Computed values

formula; space group; system; method; remark; result; measured
magnesium telluride (MgTe); -; (110) slab, ~12 Å thick; r2SCAN; -; ionisation energy 4.93 eV; -
TiCrS4; #10; -; rev-vdW-DF2; -; "length of lattice vector a 5.568 Å; b-axis length 3.353 Å; cell length c 5.665 Å; density 3.582 g/cm³; average nearest-neighbor distance 2.360 Å; lattice parameter β (conventional cell) 90.22 deg"; -
ordered GaSe0.875S0.125; -; neutral antisite gallium on the selenium sublattice (site 3 of 3) in a sheet, 32 atoms per supercell; PBEsol; doubtful; "net spin magnetic moment per cell 0.333 μ_B; maximum local spin moment 0.044 μ_B"; -
B20 cobalt monosilicide; -; -; PBEsol; -; formation energy -0.71 eV per atom; formation enthalpy -0.52 eV/atom (FeSi type)
TiNiSi4; R-3m; neutral Ni vacancy, 24-atom cell, from the pure elements; PBEsol; -; formation energy E_f 2.16 eV; -
AgCuO4; Imma; (110) surface, 8.1 Å film; PBEsol; -; surface energy 0.03 J/m²; -
Au3Ag; #12; -; PBEsol; -; V/N 16.9 Å3/atom; -
zirconia (ZrO2); #137; (100) surface plane, 9.1 Å slab; revPBE; doubtful: it includes the strain energy of another functional's geometry; surface energy 1.16 J/m²; ZrO2 (tetragonal, P42/nmc): mean surface energy 0.9 J/m² (powder, nanostructure, surface enthalpy, nanocrystalline, area from XRD crystallite size, oxide melt solution calorimetry)
ordered Hf0.5Zr0.5Mo2; #216; vanadium substituting for hafnium, substitution level 1/4; PBE; -; electronic DOS in a window of about ±0.4 eV centered on the Fermi energy 0.688 states/eV per atom; -
CuZn; -; (110) slab, ~8 Å thick; LDA; -; work function Φ 4.86 eV; -
YAlN2; #160; -; PBE; -; "length of lattice vector a 3.413 Å; cell length c 17.16 Å; density 4.143 g/cm³; average nearest-neighbor distance 2.005 Å; minimum nearest-neighbour distance 1.896 Å"; -
titanium dioxide-B; -; (001) surface plane, 12.4 Å slab; MACE-MPA-0 (machine-learned potential); -; surface energy 0.35 J/m²; TiO2 (rutile, P42/mnm): mean surface energy 2.2 J/m² (surface enthalpy)